Computed values

[HSE06] wurtzite ZnO, substitutional silicon impurity at the zinc site adjacent to a zinc vacancy: charge-state transition level (2+/+) referenced to the VBM = 0.02 eV, charge-state transition level (2+/+) under the CBM = 2.51 eV, charge-state transition level (+/0) referenced to the VBM = 0.52 eV, donor ionization energy (+/0) = 2.01 eV
[HSE06] Pb2O3 (P21/c), (10-1) surface, ending in O over O and O, from the bulk band edges: ionization energy = 6.50 eV
[r²SCAN+rVV10 with HSE06 band edges] La2MgZnTe5 (lanthanum magnesium zinc telluride) (#36), substitutional aluminum impurity at the magnesium site, growth conditions most conducive to defect formation (remark: further charges may be stable): energy of formation for net charge +1 with the electron chemical potential at the VBM = -0.26 eV, energy of formation for net charge 0 with the electron chemical potential at the VBM = 1.02 eV
[HSE06] CaIn2O4 (calcium indium oxide) (#227), (311) surface, half a layer of In termination above 3 O, from the bulk band edges: ionization energy = 6.44 eV
[r²SCAN+rVV10] Cd2MgSe2S (#36), (310) surface, CdSe termination above MgCdSeS: shift of the outer Se atoms toward the vacuum, relative to the slab midplane = 0.22 Å, shift of the outer Cd atoms toward the vacuum, relative to the slab midplane = -0.60 Å
[r2SCAN] Mn5Ir (Cmmm), (131) surface, ending in Mn5Ir over Mn5Ir: tensile surface stress τ averaged over in-plane directions = 0.7 N/m
[r2SCAN] Ca4IrGa3 (Pmm2), (001) surface, ending in Ca over Ga and Ir: work function Φ = 2.19 eV
[r²SCAN+rVV10] ScAt3 (#12): mass density = 6.79 g/cc, formation energy E_f calculated with spin–orbit coupling (SOC) = -1.011 eV per atom
[r2SCAN] ErRh3B (Pm-3m), B and Er on each other's sites, charge: 0 (remark: ends as another defect, in which an exchanged atom lies far from the site that it was given): swap energy ΔE_swap for two nearby atoms = 5.36 eV
[r²SCAN with HSE06 band edges] Zn4CdSe4S (#44): p-type doping limit above the VBM = -0.31 eV, depth of the n-type pinning level below EC = -0.27 eV
[HSE06] stannite SnCdAg2S4, (103) surface, Ag termination above S, from the bulk band edges: ionization energy = 6.18 eV
[r²SCAN+rVV10 with HSE06 band edges] zinc-blende InP, substitutional magnesium impurity at the indium site: acceptor ionization energy (0/−) = 0.04 eV, charge-state transition level (0/−) under the CBM = 1.37 eV [observed: InP (F-43m): defect level above the valence band 41 meV, or 0.041 eV (for Mg, acceptor)]
[HSE06] CsPbPSe4 (Pnma), (100) surface, ending in Cs over Se, from the bulk band edges: ionization energy = 4.05 eV
[r2SCAN] TiFeSi (Amm2), (102) surface, ending in FeSi over Ti and, on the other side, ending in 2 Si over 2 Ti: mean surface excess energy per unit area = 2.24 J/m^2, average isotropic surface stress (positive = tensile) = 1.2 N/m
[r2SCAN] TlF3 (thallium fluoride) (#62), (031) surface, Tl termination above 2 F, from the bulk band edges: ionization energy = 9.36 eV
[r²SCAN with HSE06 band edges] Sr2GeO4 (Pna21), F on O's site, site 4a at 0.14 0.33 0.61: charge-state transition level (+/−) referenced to the VBM = 3.83 eV, charge-state transition level (+/−) under the CBM = 1.64 eV
[PBE0] HfZrO4 (Pc), Si on Hf's site next to Ta on Hf's site, an ordered alloy (remark: some electrons of Si_Hf–Ta_Hf(-2) may be the host's own): metastable charge-state transition level (2−/3−) referenced to the VBM = 5.74 eV
[r2SCAN] Mg2ScCr3S8 (magnesium scandium chromium sulfide) (#166), (0001) surface, half a layer of Sc termination above Mg: local moment on the chromium atoms nearest the surface = 2.77 μB
[r²SCAN+U] VO2(A) (#130), (110) surface, 2 O termination above VO: local moment on the vanadium atoms nearest the surface = 0.71 μB
[r2SCAN] perovskite HfCaS3, (010) surface, S termination above Hf and, on the other side, CaS termination above S: mean surface excess energy per unit area = 0.67 J/m^2, position of filled surface states above the valence band edge = 0.34 eV, average isotropic surface stress (positive = tensile) = 0.2 N/m
[r²SCAN+rVV10] C2H6N4O4PRb (#43), (010) surface, H (out of NH) termination above NH (out of NH2), CO, O, H (out of NH2), NH, RbP, N (out of NH) and NH2, from the bulk band edges: ionization energy = 5.91 eV
[PBE0] β-Ga2O3, substitutional calcium impurity at the gallium site adjacent to a substitutional fluorine impurity at the oxygen site: binding energy of the complex (Ca(Ga)^0 + F(O)^+ → (Ca(Ga)-F(O))^+, positive if bound) = 0.53 eV, binding energy of the complex (Ca(Ga)^- + F(O)^+ → (Ca(Ga)-F(O))^0, positive if bound) = 0.85 eV
[HSE06] MgSiP1.267As0.733 (#122), randomly mixed alloy: theoretical fundamental gap including spin–orbit effects = 1.85 eV, theoretical bandgap bowing coefficient b = 0.27 eV
[r²SCAN with HSE06 band edges] SnZnCu2SeS3 (#1), substitutional nitrogen impurity at the selenium site, growth conditions most conducive to defect formation (remark: further charges may be stable): energy of formation for net charge -1 with the electron chemical potential at the VBM = 3.31 eV
[r²SCAN with HSE06 band edges] Ca2Al2Sn2O9 (calcium aluminum tin oxide) (#60), oxygen vacancy, 8d site (0.01, 0.23, 0.93) (remark: further charges may be stable): charge-state transition level (2+/0) referenced to the VBM = 3.15 eV, charge-state transition level (2+/0) under the CBM = 1.69 eV
[HSE06] CdCu2SiTeSe3 (#8), (110) surface, half a layer of Te termination above Cu, from the bulk band edges: electron affinity (EA) = 4.60 eV
[r2SCAN] LaNi2P2 (I4/mmm), neutral P vacancy, P-rich: unrelaxed E_form = 2.83 eV, Δμ_tot = 0.0 μB
[r²SCAN+rVV10] La5Si2Bi2 (Cmce), (110) surface, ending in half a plane of La over La and Si: work function Φ = 2.94 eV
[r²SCAN+rVV10 with HSE06 band edges] MgCdGe2As4 (I-4), Mg vacancy, in the growth that favours it most: defect formation energy at mid-gap = 1.43 eV
[HSE06] α-Al2O3 (R-3c), Si on Al's site next to Zn on Al's site: magnetic moment (q = +2) = 2 μB, magnetic moment (q = +1) = 1 μB, magnetic moment (q = 0) = 0 μB, magnetic moment (q = -2) = 0 μB
[r2SCAN] double perovskite ScCa2SbO6, (10-1) surface, O termination above O and O: shift of the outer O atoms toward the vacuum, relative to the slab midplane = -0.27 Å
[r²SCAN with HSE06 band edges] In2TeO6 (#150), substitutional carbon impurity at the oxygen site, Wyckoff site 6g, x = 0.09, y = 0.21, z = 0.22 (remark: further charges may be stable): unpaired electron count at charge +4 = 0.00, unpaired electron count at charge +3 = 1, unpaired electron count at charge +2 = 0.00, unpaired electron count at charge 0 = 0.00